Simulation summary

hydroxylated m-ZrO2(-111) (2.3 terminal OH, 2.3 bridging OH, 2.3 H2O per nm²), etch step *Zr + *OH + HF(g) + HF(g) → *Zr-F + HF(g) + H2O(g) (HF turning OH into H2O, with a second HF as the proton's relay), cell area 1.33 nm² by HSE06-D3(BJ)//r2SCAN+rVV10 (remark: not checked against measurements; a higher saddle may lie on the way; a lower path may exist; the saddle covers only a later part of the step) → ΔE‡ relative to the initial state of the path 0.31 eV, relative TS energy (separated reactants = 0) -1.59 eV, overall reaction barrier, taken as the greatest climb from any state to a later one on the energy profile including desorption 1.43 eV
Si-Si oxidation by ClO⁻(aq) at SiH2-Si (edge of H-passivated Si10 cage, Si(100) cluster model), 1 M etchant, +3 explicit H2O, multi-step oxidation by ωB97M-V/C-PCM//B3LYP-D4 (remark: this method missed its lab check) → ΔGRC relative to isolated reactants (T = 25 °C) 35.4 kJ/mol, Gibbs free energy change at 25 °C from the separated reactants to transition state 1 (Si-O bond-forming step) 42.6 kJ/mol, Gibbs free energy change for forming the intermediate adduct from the separated reactants at 25 °C 34.0 kJ/mol, Gibbs energy of the second transition state relative to the separated reactants (Si-O forms, Si-Si breaks and O-Cl breaks, 25 °C) 58.3 kJ/mol, ΔGPC relative to isolated reactants (T = 25 °C) -425.6 kJ/mol
amorphous In-Ga-Zn oxide (In:Ga:Zn = 1:3:2), metal with the most spin at an O vacancy (charge +1) by DFT-r2SCAN (remark: not checked against measurements; a learned potential made the glass; this method's Ga and In couplings were 30 to 70% too small in two measured radicals; the isotropic part lacks core polarization; such forms are almost never the stable ones; some sites may ionize in a larger cell) → average ⁶⁹Ga A_iso over 26 sites where that is Ga 1646 MHz, minimum isotropic ⁶⁹Ga HFC over 26 sites where that is Ga 677 MHz, isotropic ⁶⁹Ga hyperfine coupling, highest of 26 sites where that is Ga 2949 MHz, 1σ of the ⁶⁹Ga Fermi-contact hyperfine coupling across 26 sites where that is Ga 694 MHz
bixbyite indium(III) oxide, N-Ga pair (NO–GaIn), charge +1, on the In site with 6 O at 2.13 to 2.23 Å, atom: N with 1 O at 1.56 Å, 1 Ga at 1.92 Å and 2 In at 2.36 to 2.38 Å, part of the defect by r2SCAN ΔSCF (remark: such values missed their lab check) → N 1s core-level binding energy shift relative to substitutional N on the O site in charge state -1 3.04 eV, N 1s initial-state CLS vs. N_O (q = -1) 2.74 eV, core-hole screening contribution to the N 1s binding-energy shift with respect to substitutional N_O with charge -1 0.30 eV
gaseous V(NtBu)I3, name: (tert-butylimido)triiodovanadium by PBE0-D3(BJ)//ωB97X-D3(BJ) (remark: not checked against measurements; includes a large, rough spin-orbit shift; an electronic state is unsure) → vertical ionization energy 8.50 eV
GaAs (F-43m) at 6.25% Hf occupancy of the Ga site (1.4×10²¹ Hf atoms per cm³), periodic dopants in charge state q = 0, undoped lattice parameters from r2SCAN, w/o SOC by TASK on r2SCAN geometries (remark: not checked against measurements) → average energy above EV of the second-lowest minority-spin Hf d-derived level in the CB 4.90 eV, band bottom of the second-lowest minority spin Hf d resonance in the conduction band relative to EV 4.18 eV, E_max of the second-lowest minority-spin Hf d level in the CB, referenced to the valence band maximum 5.29 eV, filling of the second-lowest minority-spin Hf d level in the conduction band 0.0 %, percentage of the second-lowest minority-spin Hf d level in the conduction band localized on Hf 34 %
tetragonal TiAl (titanium aluminide) (No. 123), CuAu-type (L1_0), uniaxial-stress compression along [110] by DFT-PBEsol → compressive Cauchy stress at a compressive strain of 0.8% 1.27 GPa, compressive Cauchy stress at a compressive strain of 2% 3.32 GPa, compressive Cauchy stress at a compressive strain of 4% 7.23 GPa, compressive Cauchy stress at a compressive strain of 6% 11.8 GPa, compressive Cauchy stress at a compressive strain of 8% 16.8 GPa, compressive Cauchy stress at a compressive strain of 10% 22.2 GPa
layered hexagonal (held flat) GaN with Li on 8.33% of the cation sites and Zr on 16.7% of the cation sites, stress-free, one quasi-random Ga36Zr8Li4N48 cell by DFT-r2SCAN (remark: not checked against measurements) → unit-cell dimension a 3.403 Å, lattice parameter c 4.661 Å
Si0.5Ge0.5(100) with Si–OH and Ge–H on every dimer, alternating sides along the dimer row, S atom (in F4S, which has no bond to the surface; bonded to 4 F) of reacted SF6 (split into F4S (with no bond to the surface) and 2 × F (on Si)), surface coverage 0.82 nm⁻² by r2SCAN on r2SCAN+rVV10 geometries (remark: one random arrangement of the alloy; other products may be lower; less sure, as electrons probably drifted into a level that the hole pulls down; a charge-transfer final state, so the main line may lie higher) → q_Bader(S) with the core hole (hole charge included) 1.98 e, adsorbate Bader electron gain in the core-hole state (overstates charge transfer) 0.70
reaction Mo((CH3)3CN)2Cl2* → Mo(CH3C(CH2)(CH3)N)((CH3)3CN)Cl2* + H* on Mo(110) precovered with 2.3 (CH3)3CN per nm², supercell area of 1.75 nm² by harmonic transition-state theory on optB88-vdW//rev-vdW-DF2 (remark: the same calculation in rev-vdW-DF2 missed its lab check on clean surfaces' barriers; it may split as it lands; may be too fast, as any rise to the separated fragments isn't counted) → 200 °C forward rate constant, log10(k/s⁻¹) 6.8, 300 °C forward rate constant, log10(k/s⁻¹) 8.0, 400 °C forward rate constant, log10(k/s⁻¹) 8.8
adsorbate-free Al(111) surface, ordered monolayer of the alkyne C14H26 (R-C≡CH → RCC* + ½ H2, R = dodecyl), Γ = 3.63 molecules nm⁻², 1/cell by rev-vdW-DF2 → no. of gauche bonds in tails 0 per cell, number of adsorbate–surface bonds averaged over the molecules 2 per molecule, mean C_ads–Al_surf bond length 2.17 Å
O in fcc Ag at the Σ = 11 symmetric tilt boundary, GB plane (113), rotation axis [1-10], 1 solute atom per 0.70 nm² by DFT-r2SCAN (remark: only its sign was checked against measurements) → change in Griffith work of interfacial separation per solute atom (Rice-Wang, negative if embrittling), solute at the energetically preferred site on either fracture surface -0.41 eV, ΔW_sep (solute at its lowest-energy fracture-surface site) -0.09 J m⁻²
gaseous SeCl(OSiMe3), name: chloro(trimethylsiloxo)selenium by ωB97M-V//ωB97X-D3(BJ) → E(cation, optimized) − E(cation, neutral geometry) -0.47 eV, anion energy change on optimisation from the neutral molecule's geometry -1.68 eV
near-interface V_Ga at Al2SiO5/GaN(0001), d = 1.5 Å from interface 2 into GaN, (000-1) N-face of GaN abutting Al2SiO5, NN: 4 N by TASK (remark: one site in one model; not converged with the cell's size; the same calculation in HSE06 missed its lab check) → spacing of the (q/q−1) and (q+1/q) charge transition levels, U_eff = ε(q/q−1) − ε(q+1/q), at q = -2 0.94 eV
dehydrated amorphous SiO2 surface exposing strained silicon atoms and bearing 1.4 free OH groups per square nanometer, N atom (bonded to 2 C and Zr, and to Si of the surface) of intact adsorbed Zr(NEtMe)4, surface coverage 0.69 nm⁻² by r2SCAN ΔSCF on r2SCAN+rVV10 geometries (remark: not checked against measurements; one small patch, and a learned potential made the glass; the surface is metastable, as it has a lower form; at best metastable, as a reacted form is lower) → N 1s core-level shift (CLS) referenced to N bonded to 2 C and Zr in a free Zr(NMeEt)4 molecule 1.82 eV, initial-state part of the N 1s shift (relative to N bonded to 2 C and Zr in gaseous Zr(NEtMe)4) 2.21 eV, final-state (screening) part of the N 1s shift (relative to N bonded to 2 C and Zr in gaseous Zr(NEtMe)4) -0.39 eV
SiOₓ (amorphous, x = 1.75, cell formula Si40O70), reaction Si-Si + HCl → Si-Cl + H-Si of one molecule with one Si-Si bond, 3-bond average, typical sites by rev-vdW-DF2 on r2SCAN+rVV10 geometries (remark: barely checked against measurements; the glass is a bond-switching model; probably about 0.2 eV too low, to judge by coupled cluster on molecules; many such bonds gave no path) → transition-state energy relative to the gas-phase molecule and pristine glass 1.61 eV, transition-state energy above the molecule's lowest state beside the bond 1.80 eV